the Cu2 Mg1 Sr1 Zn2 (112̄0) surface in P3̄m1 (4.3 Å film) was studied in HSE06, where its workfunction equals 3.45 eV.
Within HISS+SOC, the Pt1 Ru1 Ta2 (100) surface in I4/mmm (4.0 Å film) is found to have a mean density of states in a window of roughly ±0.2 eV centred on EF of 0.703 states/eV per atom.
A neutral C-on-Ge antisite (site 1 of 4) in Ge2Si3C2 in Cm (42-atom cell, from the pure elements) was studied in r2SCAN, where its energy of formation equals -1.43 eV.
Within LDA, the Bi1 Zr1 (001) surface in P2₁3 (8.6 Å film) (remark: doubtful: it includes the strain energy of another functional's geometry) is found to have a specific surface energy of 1.16 J m-2.
the Ca1 Ge1 Sr1 (100) surface in P4/nmm (22.0 Å film) was studied in TASK, where its ionization potential (IP) equals 2.47 eV.
Sn(Nb) in K1 La1 Na1 Nb1 O5 in P4/nmm (1 in 4) was studied in MS1, where its net spin magnetic moment per cell equals 1 μB and its largest atomic spin magnetic moment equals 0.108 μB.
Within SCAN+rVV10, Fe4 Pd1 Pt2 in Cm is found to have a mean density of states in a window of roughly ±0.4 eV centred on EF of 0.659 states/eV per atom, a degree of spin polarisation around EF of -57.17 % and a largest atomic spin magnetic moment of 3.128 μB.
Within N12, the K1 Li1 Sb1 Tl1 (112̄0) surface in R3m (9.4 Å film) is found to have an E_vac − E_CBM of 2.56 eV.
the Co3 Ge1 Hf2 (101̄0) surface in P6₃/mmc (4.3 Å film) was studied in optPBE-vdW, where its mean density of states in a window of roughly ±0.2 eV centred on EF equals 1.139 states/eV per atom.
Within HSE06, Nb1 Pd1 Zr2 in P4/mmm (remark: doubtful: it includes the strain energy of another functional's geometry) is found to have a heat of formation of -0.37 eV per atom.
Y2Al3Si2 in C2/m was studied in PET-MAD-S 1.6 (machine-learned potential), where its heat of formation equals -0.57 eV per atom.
Within vdW-DF3-opt2, the Cu1 Hf1 S3 Tl1 (110) surface in Cmcm (10.6 Å film) is found to have a theoretical smallest direct gap of 1.079 eV.
Within r2SCAN, the (101) surface of Ir4CoAl5 in P4/mmm (11.6 Å film) is found to have a theoretical band gap of 0.00 eV.
Within r2SCAN, a neutral Zn-on-Y antisite in Y2AuZn7 in P-4m2 (30-atom cell) is found to have an average nearest-neighbor outward relaxation at the defect site of 0.021 Å and a maximum change in position of a host atom of 0.126 Å.
V(Co) (q = 0) (site 3 of 5) in Co10 Hf1 La1 in Pmmm (24-atom cell, from the pure elements) was studied in SOGGA (remark: doubtful: it includes the strain energy of another functional's geometry), where its energy of formation equals 1.67 eV.
The (010) surface of Mn3ReO6 in P21/c (7.8 Å film) was studied in r2SCAN+rVV10 (remark: not the ground state; doubtful: the result may have an error that comes from the set-up or the analysis), where its largest atomic spin magnetic moment equals 4.220 μB.
Within r2SCAN, the Ag2 Au5 Cu1 (100) surface in I4/mmm (6.0 Å film) is found to have a workfunction of 4.78 eV.
the Ir5 Mg1 Mo4 (110) surface in P4/mmm (7.8 Å film) was studied in SOGGA, where its workfunction equals 4.69 eV.
the Au2 Pd5 V1 (100) surface in I4/mmm (7.9 Å film) was studied in HSE06, where its mean density of states in a window of roughly ±0.2 eV centred on EF equals 0.316 states/eV per atom, its degree of spin polarisation around EF equals 23.47 % and its largest atomic spin magnetic moment equals 1.825 μB.
Within HSE06, Mo7 Nb2 Ta1 W1 in Cm (remark: doubtful: it includes the strain energy of another functional's geometry) is found to have a mixing enthalpy with respect to C2/m TaNb₂W₈ and C2/m TaNb₂Mo₈ of -1.573 meV/atom.
Within r2SCAN, P(S) in B1 Cu1 S1 Se1 in Cc (1 in 10) is found to have a lattice parameter a of 7.276 Å, a b-axis lattice constant of 7.280 Å, a c lattice constant of 5.862 Å, an avg. dopant–NN distance (2 neighbors) of 1.948 Å and a relative change in volume per atom of 0.216 %.
Within r2SCAN, Mn6Co2Al7Ge in P4mm (far pair) is found to have a mean density of states in a window of roughly ±0.4 eV centred on EF of 0.457 states/eV per atom, a degree of spin polarisation around EF of -21.25 %, a net spin magnetic moment per cell of 31.72 μB, a largest atomic spin magnetic moment of 2.909 μB and an E(pair) − E(isolated defects) of 0.064 eV.
Within HISS, a neutral Zr vacancy (site 1 of 2) in Hf2Zr2NbS10 in P3m1 (45-atom cell) (remark: doubtful: the cells may differ in a second way, such as a distortion that only some of them made, so their differences needn't come from the stated change) is found to have a mean density of states in a window of roughly ±0.4 eV centred on EF of 0.038 states/eV per atom.
Within HSE06, Pt2 Ta1 in I4/mmm (remark: doubtful: it includes the strain energy of another functional's geometry) is found to have a heat of formation of -0.94 eV per atom.